Calculations on HfVSe4 (Pc) (+0.75% biaxial strain in the (001) plane) with DFT (PBEsol) yield a lattice parameter a of 6.310 Å, a lattice parameter b of 6.299 Å, a c of 6.558 Å, a crystallographic density D_x of 6.976 g/cm3, a mean nearest-neighbour (NN) spacing of 2.452 Å and a shortest Se–X distance (X in the first shell) of 2.370 Å. Calculations on In2AsP (P-4m2, No. 115) (+1% uniaxial strain parallel to [001]) with DFT (PBE) yield a lattice parameter a of 4.279 Å, a c of 6.137 Å, a crystallographic density D_x of 4.957 g/cm3, a mean nearest-neighbour (NN) spacing of 2.618 Å, a shortest P–X distance (X in the first shell) of 2.603 Å and a maximum first-shell bond length around phosphorus of 2.603 Å.